First-principles data

Crystal & Symmetry & Functional & Result & expt. \\
\hline
Cu2ThO4 & I41/a & r²SCAN & density 8.44 g/cc; energy above the convex hull of competing phases 80 meV/atom; cohesive energy 5.74 eV per atom & - \\
Co7Ge2 & Im-3m & r²SCAN & density 9.02 g/cc; energy above the convex hull of competing phases 62 meV/atom; cohesive energy 4.52 eV per atom; DOS(EF) 0.60 per eV per atom & - \\
Fe7Al & Pm-3 & r²SCAN & density 7.15 g/cc; energy above the convex hull of competing phases 101 meV/atom; cohesive energy 4.53 eV per atom; DOS(EF) 0.68 per eV per atom & - \\
Cu3As2 & P2/m & r²SCAN+rVV10 & density 7.15 g/cc; energy above the convex hull of competing phases 38 meV/atom; cohesive energy 3.67 eV per atom; DOS(EF) 0.24 per eV per atom & - \\
V5Si3 & Pnma & r²SCAN & density 5.30 g/cc; energy above the convex hull of competing phases 168 meV/atom; cohesive energy 5.12 eV per atom; DOS(EF) 0.72 per eV per atom & V5Si3 (I4/mcm): density = 5.27 g/cm³ \\
eta-Ta2N3 & Pnma & r²SCAN & density 13.49 g/cc; energy above the convex hull of competing phases 55 meV/atom; cohesive energy 7.29 eV per atom; DOS(EF) 0.26 per eV per atom & - \\
Y3Ni6N & P21/m & r²SCAN & density 6.83 g/cc; energy above the convex hull of competing phases 258 meV/atom; cohesive energy 4.92 eV per atom; DOS(EF) 0.53 per eV per atom & - \\
FeMn & P4/mmm & r²SCAN & density 7.25 g/cc; energy above the convex hull of competing phases 62 meV/atom; cohesive energy 3.89 eV per atom; DOS(EF) 0.42 per eV per atom & - \\